{"formula": "Sn3GeSi2N8", "sg": "R3m", "case": "C substituting for N (next to 2 Si and 2 Sn), 1 in 16", "xc": "LDA", "remark": "doubtful: it includes the strain energy of another functional's geometry", "substitutional energy [eV]": 3.6}
{"formula": "Sn5Ge7", "sg": "P-4m2", "case": "In_Ge defect (site 4 of 4), 1-in-14 replacement", "xc": "r²SCAN", "substitutional energy [eV]": 0.3}
{"formula": "AuSr2", "sg": "I4/mcm", "case": "Cu_Au defect, 1-in-8 replacement", "xc": "r2SCAN+SOC", "remark": "doubtful: it includes the strain energy of another functional's geometry", "substitutional energy [eV]": 1.8}
{"formula": "hexagonal Sb2Te", "case": "In_Sb defect (site 2 of 3), 1-in-24 replacement", "xc": "r2SCAN+rVV10", "substitutional energy [eV]": -0.7}
{"formula": "Ga7As3Sb4", "sg": "Cm", "case": "Si_Ga defect (site 5 of 7), 1-in-21 replacement", "xc": "PET-MAD-S 1.6 (machine-learned potential)", "substitutional energy [eV]": 0.9}
{"formula": "Cu7Al", "sg": "Fm-3m", "case": "Zn substituting for Al, 1 in 4", "xc": "PBEsol", "substitutional energy [eV]": 0.5}
{"formula": "AlGaO3", "sg": "Cm", "case": "Hg_Ga defect (site 2 of 3), 1-in-9 replacement", "xc": "r2SCAN+rVV10", "substitutional energy [eV]": 5.5}
{"formula": "Zn3RhCa3", "sg": "P-1", "case": "Ga_Zn defect (3-fold site), 1-in-12 replacement", "xc": "r²SCAN", "substitutional energy [eV]": -0.6}
{"formula": "Fe5Al2Si", "sg": "Fmmm", "case": "In substituting for Si, 1 in 4", "xc": "PBEsol", "remark": "doubtful", "substitutional energy [eV]": 3.4}
{"formula": "AlB2-type YSi2", "case": "Ag_Y defect, 1-in-8 replacement", "xc": "LDA", "remark": "doubtful: it includes the strain energy of another functional's geometry", "substitutional energy [eV]": 3.9}
{"formula": "Zn2Ni6N", "sg": "P4/mmm", "case": "In_Zn defect, 1-in-8 replacement", "xc": "HSE06", "substitutional energy [eV]": 0.1}
{"formula": "BaIrNiZn", "sg": "R3m", "case": "Au substituting for Zn, 1 in 8", "xc": "PET-OMAD-S (machine-learned potential)", "substitutional energy [eV]": 0.2}
{"formula": "orthorhombic MgSiN2", "sg": "Pna21", "case": "Y substituting for Mg, 1 in 8", "xc": "PBEsol", "substitutional energy [eV]": 1.6}
{"formula": "La2PdCu3Sn4", "sg": "C222", "case": "Al substituting for Sn (site 2 of 3), 1 in 12", "xc": "PBEsol", "substitutional energy [eV]": 0.0}
{"formula": "In8P4As3Sb", "sg": "P3m1", "case": "Ge_As defect (site 3 of 3), 1-in-9 replacement", "xc": "r2SCAN+SOC", "remark": "doubtful: it includes the strain energy of another functional's geometry", "substitutional energy [eV]": 1.3}
{"formula": "Al5Ag4", "sg": "P-1", "case": "Pd_Ag defect (site 1 of 2), 1-in-16 replacement", "xc": "PBEsol", "substitutional energy [eV]": -1.4}
{"formula": "wurtzite ZnTe", "sg": "P63mc", "case": "Sn substituting for Te, 1 in 18", "xc": "r2SCAN+SOC", "remark": "doubtful: it includes the strain energy of another functional's geometry", "substitutional energy [eV]": 2.9}
{"formula": "B2 FeCo", "sg": "Pm-3m", "case": "Bi_Fe defect, 1-in-16 replacement", "xc": "r²SCAN", "substitutional energy [eV]": 2.9}
{"formula": "BeZnSi2P4", "sg": "I-4", "case": "Cu substituting for Zn, 1 in 4", "xc": "vdW-DF2", "substitutional energy [eV]": 1.0}
{"formula": "Co9WNb2", "sg": "P4/mmm", "case": "Mo_Nb defect, 1-in-8 replacement", "xc": "HSE06", "substitutional energy [eV]": 1.3}
{"formula": "In3GaSe2S2", "sg": "Pm", "case": "As substituting for S (site 1 of 4), 1 in 8", "xc": "SevenNet-l3i5 (machine-learned potential)", "remark": "doubtful: it includes the strain energy of another functional's geometry", "substitutional energy [eV]": 1.4}
{"formula": "Ba2ZnO3", "sg": "C2/c", "case": "Pt substituting for Zn, 1 in 4", "xc": "PBEsol", "substitutional energy [eV]": 3.2}
{"formula": "Al3TaLaSr3O12", "sg": "Amm2", "case": "Sn_Al defect (site 2 of 2), 1-in-6 replacement", "xc": "r²SCAN", "remark": "doubtful", "substitutional energy [eV]": 2.3}
{"formula": "NaCl-type GaN", "case": "Ir_Ga defect, 1-in-27 replacement", "xc": "r2SCAN+rVV10", "substitutional energy [eV]": 2.5}
{"formula": "Cu3AsS4", "sg": "P-43m", "case": "B substituting for Cu, 1 in 12", "xc": "PBEsol", "substitutional energy [eV]": -0.1}
{"formula": "Zn4CdS4Se", "sg": "I-4m2", "case": "Br_Se defect, 1-in-5 replacement", "xc": "r²SCAN", "substitutional energy [eV]": 1.6}
{"formula": "AgPdBa", "sg": "P-6m2", "case": "Cd_Ag defect, 1-in-12 replacement", "xc": "PET-OMAD-S (machine-learned potential)", "substitutional energy [eV]": -0.4}
{"formula": "Zn9Ca2Sr", "sg": "C2/m", "case": "Hg_Zn defect (site 3 of 3), 1-in-27 replacement", "xc": "PBEsol", "substitutional energy [eV]": -0.2}
{"formula": "Ni3Mg2B", "sg": "R-3m", "case": "Au_Ni defect, 1-in-12 replacement", "xc": "MACE-MPA-0 (machine-learned potential)", "substitutional energy [eV]": 0.3}
{"formula": "ilmenite-type SnCdO3", "case": "Be_Sn defect, 1-in-8 replacement", "xc": "MACE-MPA-0 (machine-learned potential)", "substitutional energy [eV]": 2.2}
{"formula": "AgCu4Al3", "sg": "Pmma", "case": "Cd substituting for Ag, 1 in 4", "xc": "PET-OMat-S (machine-learned potential)", "substitutional energy [eV]": 0.4}
{"formula": "ZrTi3V8", "sg": "P3m1", "case": "Ta substituting for Ti (next to 1 Ti, 12 V and 3 Zr), 1 in 9", "xc": "PBEsol", "substitutional energy [eV]": -0.5}